Within harmonic transition-state theory on optB88-vdW//rev-vdW-DF2, the reaction HCl* → Cl* + H* on Si-terminated CoSi2(111) precovered with 8.1 Cl per nm² (surface cell area 1.12 nm²) (remark: the same calculation in rev-vdW-DF2 missed its lab check on clean surfaces' barriers; the surface itself rearranges; the barrier may be too high, as the path starts above the reactants' lowest state) is found to have a log10 of the forward rate constant in s⁻¹ (200 °C) of -8.6, a log10 of the forward rate constant in s⁻¹ (300 °C) of -5.3, a log10 of the forward rate constant in s⁻¹ (400 °C) of -2.9 and a log10 of the backward rate constant in s⁻¹ (300 °C, per site at unit coverages) of 2.7.

the reaction MoCl4(g) + 8 SiH3Cl(g) → MoSi2(s) + 6 SiCl2(g) + 12 H2(g) was studied in ωB97M(2) with measured sublimation enthalpies and rev-vdW-DF2's formation energy of the solid (remark: the same calculation in ωB97M-V missed its lab check), where its reaction enthalpy at 298 K equals 3.61 eV.

Within PBEsol, SrTiO3 with the perovskite structure ((110) film clamped to the lattice of SrNbO3, space group Cc, pseudocubic axes a ≤ b) (remark: the same calculation in PBEsol on the r2SCAN+rVV10 structure missed its lab check) is found to have an optical permittivity along a of 5.81, an optical permittivity along b of 5.81 and an optical permittivity along c of 5.51.

HF2⁻ attack on a Ge(SiH3)(OH)2-SiH3 cluster representing SiGe with Ge–Si bond rupture in aqueous medium (1 further explicit water, etchant at 1 mol/L, associative path) was studied in DLPNO-CCSD(T)/CBS//B3LYP-D4 plus ωB97M-V/SMD solvation (remark: this method missed its lab check; with so few waters the separated reactants lie too high, so the etchant seems too reactive), where its Gibbs energy of the reactant complex relative to the separated reactants (25 °C) equals 16.6 kJ/mol, its Gibbs energy of the first transition state relative to the separated reactants (Ge-F forms, 25 °C) equals 57.0 kJ/mol, its Gibbs energy of the first intermediate relative to the separated reactants (adduct, 25 °C) equals 46.2 kJ/mol, its Gibbs energy of the second intermediate relative to the separated reactants (with the bond broken and a new group on the center, 25 °C) equals 127.8 kJ/mol, its Gibbs energy of the third transition state relative to the separated reactants (3 H transfers, 25 °C) equals 136.9 kJ/mol and its Gibbs energy of the product complex relative to the separated reactants (25 °C) equals -20.1 kJ/mol.

The band of the bend of OH bonded to two Hf (the 2nd highest in wavenumber of 4 such; one mode per cell) at the reacting site after the step O-H* + WF6 → O-WF5* + HF on hydroxylated monoclinic HfO2(-111), with 2.3 terminal OH and 2.3 bridging OH per nm² (1.3 nm² cell) was studied in PBEsol (remark: such values missed their lab check in r2SCAN+rVV10; the product may have lower forms), where its harmonic wavenumber equals 916 cm-1.

An O atom (in O4Ru; bonded to Ru, and to Si of the surface) of reacted RuO4 (turned into CH3O4Ru (with CH3 from the slab, on Si)) on low-cristobalite SiO2 (101) facet carrying trimethylsilyloxy groups at 2.4/nm² and OH at 2.4/nm² (adsorbed at an areal density of 0.61/nm²) was studied in r2SCAN on r2SCAN+rVV10 geometries (remark: one of several forms of this termination; other products may be lower), where its Bader charge of O (ground state) equals -1.18 e, its Bader charge of O (with the core hole, counting its charge) equals -0.75 e and its adsorbate's gain of Bader electrons with the core hole (which overstates the charge transfer) equals 0.27.

Si in place of an interfacial Al atom in the Al3Sc(111)/Ti(0001) coincidence cell (0.87 nm² of interface per solute atom, supercell with 1:4 surface cells, rotation angle 0°, in-plane strains in Ti of -1.6% and -1.6%) was studied in r2SCAN (remark: not checked against measurements; an idealized interface, with no sites tried inside the Ti; a lower structure may exist; a lower, rearranged form isn't counted; the conductor would break within itself first), where its free-surface segregation energy from a substitutional site in bulk Al3Sc (negative if bound) (solute on the Ti fracture surface) equals 0.48 eV.

HfRuSb (F-43m) (r2SCAN structure) was studied in HSE06 + Boltzmann transport with a constant relaxation time (remark: the same calculation in r2SCAN missed its lab check on Hall coefficients for a constant mean free path), where its ordinary weak-field Hall coefficient at 295 K (negative if electron-like) equals 2.37 ×10⁻¹⁰ m³/C.

Within rev-vdW-DF2, the reaction Ru(chd)(CO)3(g) + 3 O3(g) → Ru(s) + C6H6(g) + 3 CO2(g) + H2(g) + 3 O2(g) (chd: 1,3-cyclohexadiene) (remark: this method missed its lab check, putting depositions too far uphill) is found to have an electronic reaction energy of -10.91 eV, a reaction free energy with each gas at 1 bar (200 °C) of -13.47 eV, a reaction free energy with each gas at 1 bar (300 °C) of -13.97 eV and a reaction free energy with each gas at 1 bar (400 °C) of -14.47 eV.

Within r2SCAN + defect scattering theory, Sn on Mo's site in Mo (Im-3m) is found to have a residual resistivity in the dilute limit of 6.71 μΩ cm per at.%.

The etch step (*Si)2(*SiBr)SiBr → the surface without it + SiBr2(g) (SiBr2 leaving, with its neighbour's Br) on (2×1)-reconstructed Si(100) carrying one Br on every dimer atom (1.18 nm² surface cell) was studied in r2SCAN+rVV10 (remark: for the first to leave a perfect terrace; other bonds change too), where its zero-point correction to the reaction energy (to the separated products) equals -0.11 eV.

The V_Co–F complex in cobalt monosilicide (P2_13) was studied in r2SCAN (remark: not checked against measurements), where its log10 of the vacancies per host atom needed to trap half of the F (100 °C) equals -40.0, its log10 of the vacancies per host atom needed to trap half of the F (400 °C) equals -22.5 and its log10 of the vacancies per host atom needed to trap half of the F (800 °C) equals -14.4.

an isolated pair of neutral La and Tl atoms (lowest electronic state found, relative to the separate atoms) was studied in scalar-relativistic MP2 (remark: not checked against measurements; less sure, as one determinant describes the pair poorly), where its interaction energy (0.7 Å apart) equals 1552.6 eV.

Within transition-state theory on optB88-vdW//r2SCAN+rVV10, HfCl4 adsorbed on a full inhibitor layer of butanethiol (bound by BuSH + OH* → C4H9S* + H2O; 5.2 per nm²), less one molecule per cell, on OH-terminated amorphous InGaZnO4 (6.9 OH nm⁻²) (1.16 nm² supercell) (remark: not checked against measurements; one patch of a glass that a learned potential made; the slab has a lower form; with estimated vibrations) is found to have a Arrhenius activation energy of molecular desorption (250 °C) of 0.95 eV, a log10 of the rate constant of molecular desorption in s⁻¹ (150 °C) of 7.6, a log10 of the rate constant of molecular desorption in s⁻¹ (250 °C) of 9.8 and a log10 of the rate constant of molecular desorption in s⁻¹ (350 °C) of 11.3.

Within RPBE//rev-vdW-DF2, ScCl on Al/Sc-terminated Al3Sc(111) with 12.1 preadsorbed N atoms/nm² (surface cell area 1.16 nm²) (remark: the same calculation in rev-vdW-DF2 missed its lab check on clean surfaces; the surface itself rearranges; the layer has a lower arrangement that the search missed; may include a further rebuilding of the surface) is found to have a formation energy (against Sc(s), HCl(g) and H2(g)) of -4.87 eV and a change in adsorption energy from the clean surface (positive if weaker) of -2.90 eV.

A Zn atom (bonded to 4 O; 3.01 Å from the defect) at interstitial H (charge -1; as a hydroxyl; nearest metals Zn at 2.4 Å, Zn at 2.4 Å, Zn at 2.6 Å, Zn at 2.8 Å and Zn at 2.9 Å) in amorphous oxide of In and Zn in the atomic ratio 1:5 was studied in LAK on r2SCAN geometries (remark: such values missed their lab check; a learned potential made the glass; it may ionize in a larger cell; metals trap two of the electrons, and in HSE06 such forms are almost never as stable as charge +1; includes a lasting rearrangement of the glass), where its quadrupole coupling C_Q of ⁶⁷Zn equals 8.8 MHz.